Calculated properties

## orthorhombic MgZnTe$_2$ in Pmn2$_1$, orthorhombic
r²SCAN and r²SCAN+rVV10 results
electronic permittivity: 6.23
ionic permittivity: 2.47
refractive index: 2.50
birefringence: 0.034
reflectance below the gap: 0.183
electronic polarisability: 18.6 Å³ per formula unit

## cubic MnGeF$_6$ in Fm$\bar{3}$m, cubic
r²SCAN+U and HSE06 results
remark: has imaginary modes
electronic permittivity: 1.97
refractive index: 1.40
birefringence: 0.000
reflectance below the gap: 0.028
electronic polarisability: 6.95 Å³ per formula unit
highest polar longitudinal frequency: 694 cm-1

## tetragonal Sr$_2$SnO$_4$ in P4$_2$/ncm, tetragonal
DFT-HSE06 results
electronic permittivity: 3.49
refractive index: 1.87
birefringence: 0.005
reflectance below the gap: 0.092
electronic polarisability: 11.3 Å³ per formula unit

## trigonal LaCrTeO$_6$ in P$\bar{3}$1c, trigonal
r²SCAN+U and HSE06 results
electronic permittivity: 3.76
ionic permittivity: 9.74
refractive index: 1.94
birefringence: 0.116
reflectance below the gap: 0.102
electronic polarisability: 13.8 Å³ per formula unit

## NaLuGeO4 in Pnma
DFT-HSE06 results
electronic permittivity: 2.98
refractive index: 1.73
birefringence: 0.034
reflectance below the gap: 0.071
electronic polarisability: 8.86 Å³ per formula unit

## CsAgNpS3 in Cmcm
DFT-HSE06 results
electronic permittivity: 5.40
refractive index: 2.32
birefringence: 0.487
reflectance below the gap: 0.159
electronic polarisability: 23.0 Å³ per formula unit

## monoclinic Mg$_3$PtO$_2$(BO$_3$)$_2$ in C2/m, monoclinic
DFT-r2SCAN results
electronic permittivity: 3.87
ionic permittivity: 4.15
refractive index: 1.97
birefringence: 0.249
reflectance below the gap: 0.106
electronic polarisability: 16.0 Å³ per formula unit

## tetragonal RbCuO in I4/mmm, tetragonal
DFT-HSE06 results
electronic permittivity: 3.20
refractive index: 1.79
birefringence: 0.128
reflectance below the gap: 0.080
electronic polarisability: 6.61 Å³ per formula unit

## monoclinic SrTi$_3$(BO$_3$)$_4$ in C2, monoclinic
r²SCAN+U and HSE06 results
electronic permittivity: 3.81
ionic permittivity: 10.3
refractive index: 1.95
birefringence: 0.089
reflectance below the gap: 0.104
electronic polarisability: 24.2 Å³ per formula unit

## rhombohedral MgNiO$_3$ in R$\bar{3}$, rhombohedral
DFT-HSE06 results
electronic permittivity: 6.07
refractive index: 2.46
birefringence: 0.448
reflectance below the gap: 0.179
electronic polarisability: 6.97 Å³ per formula unit

## cubic Cd$_4$Al$_6$MoO$_{16}$ in I$\bar{4}$3m, cubic
DFT-HSE06 results
electronic permittivity: 2.85
refractive index: 1.69
birefringence: 0.000
reflectance below the gap: 0.066
electronic polarisability: 35.6 Å³ per formula unit

## cubic Mg$_6$Sb$_2$PN in Fm$\bar{3}$m, cubic
DFT-HSE06 results
electronic permittivity: 12.3
refractive index: 3.50
birefringence: 0.000
reflectance below the gap: 0.309
electronic polarisability: 36.4 Å³ per formula unit

## monoclinic Ba$_2$MnO$_3$ in C2/c, monoclinic
DFT-HSE06 results
electronic permittivity: 4.01
refractive index: 2.00
birefringence: 0.019
reflectance below the gap: 0.112
electronic polarisability: 12.8 Å³ per formula unit

## As2O5 in P41212
DFT-HSE06 results
electronic permittivity: 3.22
refractive index: 1.79
birefringence: 0.042
reflectance below the gap: 0.081
electronic polarisability: 8.72 Å³ per formula unit

## monoclinic SrVF$_5$ in C2/c, monoclinic
DFT-HSE06 results
electronic permittivity: 2.09
refractive index: 1.44
birefringence: 0.037
reflectance below the gap: 0.033
electronic polarisability: 7.15 Å³ per formula unit

## orthorhombic BaSm$_2$Ti$_3$O$_{10}$ in Cmcm, orthorhombic
DFT-HSE06 results
electronic permittivity: 4.52
refractive index: 2.13
birefringence: 0.065
reflectance below the gap: 0.130
electronic polarisability: 26.7 Å³ per formula unit

## rhombohedral Sc$_2$TiVO$_6$ in R3, rhombohedral
DFT-HSE06 results
electronic permittivity: 5.57
refractive index: 2.36
birefringence: 0.027
reflectance below the gap: 0.164
electronic polarisability: 15.9 Å³ per formula unit

## trigonal HfTi$_2$S$_6$ in P$\bar{3}$1m, trigonal
r²SCAN and r²SCAN+rVV10 results
electronic permittivity: 12.1
ionic permittivity: 55.3
refractive index: 3.48
birefringence: 1.234
reflectance below the gap: 0.306
electronic polarisability: 34.4 Å³ per formula unit

## orthorhombic Ca$_5$Zr$_3$F$_{22}$ in P2$_1$2$_1$2, orthorhombic
DFT-r2SCAN results
electronic permittivity: 2.47
ionic permittivity: 8.67
refractive index: 1.57
birefringence: 0.032
reflectance below the gap: 0.049
electronic polarisability: 28.6 Å³ per formula unit

## tetragonal BaSr$_4$Au$_2$O$_8$ in I4/mmm, tetragonal
DFT-HSE06 results
electronic permittivity: 4.12
refractive index: 2.03
birefringence: 0.177
reflectance below the gap: 0.115
electronic polarisability: 28.5 Å³ per formula unit

## monoclinic Ca$_2$AlVO$_6$ in C2/m, monoclinic
DFT-r2SCAN results
electronic permittivity: 5.66
ionic permittivity: 37.6
refractive index: 2.38
birefringence: 0.011
reflectance below the gap: 0.167
electronic polarisability: 14.9 Å³ per formula unit

## triclinic Li$_4$P$_4$O$_8$N$_4$H$_4$·4H$_2$O in P$\bar{1}$, triclinic
DFT-r2SCAN results
electronic permittivity: 2.38
ionic permittivity: 1.99
refractive index: 1.54
birefringence: 0.025
reflectance below the gap: 0.046
electronic polarisability: 25.8 Å³ per formula unit

## tetragonal Cu$_2$MoTe$_4$ in I$\bar{4}$2m, tetragonal
DFT-HSE06 results
electronic permittivity: 10.8
refractive index: 3.29
birefringence: 0.209
reflectance below the gap: 0.285
electronic polarisability: 35.3 Å³ per formula unit

## orthorhombic BiO(NO$_3$) in Pcca, orthorhombic
DFT-HSE06 results
electronic permittivity: 4.28
refractive index: 2.07
birefringence: 0.013
reflectance below the gap: 0.121
electronic polarisability: 9.14 Å³ per formula unit